Simulation summary

Q: What does LAK on r²SCAN geometries give for a Zn atom (bonded to 4 O; 3.07 Å from the defect) at interstitial H (charge -1; as a hydroxyl; nearest metals Zn at 2.2 Å, In at 2.5 Å, Zn at 2.5 Å, Zn at 2.6 Å and Zn at 2.7 Å) in amorphous In-Zn-O with In:Zn = 1:2 (remark: such values missed their lab check; a learned potential made the glass; it may ionize in a larger cell; metals trap two of the electrons, and in HSE06 such forms are almost never as stable as charge +1; includes a lasting rearrangement of the glass)?
A: The ⁶⁷Zn NMR quadrupolar coupling parameter C_Q is -16.3 MHz.